{"formula": "VZnC", "sg": "C2/m", "xc": "r2SCAN", "max. atomic moment [μB]": 0.19, "μ_0M_s [T]": 0.00, "spin polarization ratio at the Fermi energy (absolute value) [%]": 1}
{"formula": "tetragonal RuCsO2", "sg": "I-42d", "xc": "HSE06", "calculated energy gap [eV]": 0.0}
{"formula": "Pd5Si2F2", "sg": "I4/mmm", "xc": "r2SCAN", "atomic volume [A^3/atom]": 15}
{"formula": "MnTc3O8", "sg": "C222", "xc": "r2SCAN", "remark": "the magnetic order is undecided", "max. atomic moment [μB]": 3.13, "μ_0M_s [T]": 0.49, "spin polarization ratio at the Fermi energy (absolute value) [%]": 100, "ferromagnetic stabilization energy relative to the lowest competing magnetic order [meV per magnetic atom]": -63}
{"formula": "trigonal Cu2Ge2Te3", "sg": "P31", "xc": "r2SCAN+rVV10", "net magnetic moment μ [μB per atom]": 0.0}
{"formula": "Ni2TiSiO6", "sg": "R3", "xc": "r2SCAN+U", "E_f [eV atom⁻¹]": -2.4}
{"formula": "TiCr2Ir3", "sg": "C2/m", "xc": "r2SCAN", "net magnetic moment μ [μB per atom]": 0.0}
{"formula": "trigonal SbSI", "sg": "P3m1", "xc": "optB86b-vdW", "net magnetic moment μ [μB per atom]": 0.0}
{"formula": "BaCaPb2Sn2", "sg": "R-3m", "xc": "r2SCAN", "atomic volume [A^3/atom]": 35}
{"formula": "monoclinic YSi5", "sg": "Pm", "xc": "r2SCAN", "net magnetic moment μ [μB per atom]": 0.0}
{"formula": "orthorhombic AlGa2InO6", "sg": "Pbca", "xc": "r2SCAN", "atomic volume [A^3/atom]": 11}
{"formula": "triclinic AuSe3", "sg": "P-1", "xc": "r2SCAN+rVV10", "theoretical density [g/cm³]": 7.65, "energy above the lowest-energy combination of other phases [meV per atom]": 41, "cohesive energy (E_coh) [eV atom⁻¹]": 2.96, "density of states at the Fermi level [per eV per atom]": 0.18}
{"formula": "orthorhombic MoCa2O4", "sg": "Pbam", "xc": "r2SCAN", "E_f [eV atom⁻¹]": -2.8}
{"formula": "tetragonal RhMn2Ti", "sg": "P4/nmm", "xc": "r2SCAN", "max. atomic moment [μB]": 3.79, "μ_0M_s [T]": 0.00, "spin polarization ratio at the Fermi energy (absolute value) [%]": 0.00, "ferromagnetic stabilization energy relative to the lowest competing magnetic order [meV per magnetic atom]": -33}
{"formula": "trigonal V4Nb2O9", "sg": "P-3c1", "xc": "r2SCAN", "max. atomic moment [μB]": 1.94, "μ_0M_s [T]": 0.00, "ferromagnetic stabilization energy relative to the lowest competing magnetic order [meV per magnetic atom]": -158.3}
{"formula": "orthorhombic Fe3Mn4Mo(012)", "sg": "Fmmm", "xc": "r2SCAN", "surface formation energy [J/m^2]": 2.2}
{"formula": "Fe2CuGe", "sg": "P4/mmm", "xc": "r2SCAN", "E_f [eV atom⁻¹]": 0.0}
{"formula": "cubic TlRuV6(111)", "sg": "Pm-3", "xc": "r2SCAN", "work function [eV]": 4.0}
{"formula": "monoclinic HfCa3O5", "sg": "P21/c", "xc": "r2SCAN", "calculated minimum direct energy gap [eV]": 4.37}
{"formula": "monoclinic SnSe3", "sg": "C2", "xc": "r2SCAN+rVV10", "E_f [eV atom⁻¹]": -0.3}
{"formula": "hexagonal ReSc6As2", "sg": "P-62m", "xc": "the RPA on formation and cohesion (on r2SCAN's orbitals)", "atomisation energy per atom within the random phase approximation (RPA) [eV atom⁻¹]": 4.89}
{"formula": "FeScTaO5", "sg": "Cc", "xc": "r2SCAN+U", "calculated energy gap [eV]": 2.7}
{"formula": "trigonal AlFeLiH6", "sg": "P312", "xc": "r2SCAN", "average energy required to remove all H2 [eV per molecule]": 0.49, "theoretical weight loss on complete H2 release [%]": 6.31}
{"formula": "tetragonal Al22CuFe11", "sg": "P4mm", "xc": "r2SCAN", "G-modulus [GPa]": 110, "tensile modulus [GPa]": 255}
{"formula": "triclinic RuSr2IO6", "sg": "P-1", "xc": "r2SCAN", "max. atomic moment [μB]": 1.36, "μ_0M_s [T]": 0.00, "spin polarization ratio at the Fermi energy (absolute value) [%]": 0.00, "ferromagnetic stabilization energy relative to the lowest competing magnetic order [meV per magnetic atom]": -98}
{"formula": "W2O5I2", "sg": "C2/c", "xc": "G₀W₀@r2SCAN", "calculated difference between the direct and fundamental G0W0 band gaps without excitonic effects [eV]": 0.09}
{"formula": "NASICON-type V2S3O12", "xc": "r2SCAN+U", "max. atomic moment [μB]": 1.57, "μ_0M_s [T]": 0.21, "ferromagnetic stabilization energy relative to the lowest competing magnetic order [meV per magnetic atom]": 1}
{"formula": "triclinic Fe3Si4O12", "sg": "P-1", "xc": "r2SCAN+U", "max. atomic moment [μB]": 3.91, "μ_0M_s [T]": 0.00, "ferromagnetic stabilization energy relative to the lowest competing magnetic order [meV per magnetic atom]": -41}
{"formula": "cubic InIr2Y", "sg": "Fm-3m", "xc": "r2SCAN", "theoretical density [g/cm³]": 13.44, "energy above the lowest-energy combination of other phases [meV per atom]": 151, "cohesive energy (E_coh) [eV atom⁻¹]": 5.75, "density of states at the Fermi level [per eV per atom]": 0.12}
{"formula": "SrZnBeN2", "sg": "Fmmm", "xc": "r2SCAN", "atomic volume [A^3/atom]": 14}
{"formula": "rhombohedral Sn3InSb(10-17)", "sg": "R-3m", "xc": "r2SCAN+rVV10", "work function [eV]": 4.4}
{"formula": "TiSe3", "sg": "P21/m", "xc": "r2SCAN+rVV10", "net magnetic moment μ [μB per atom]": 0.0}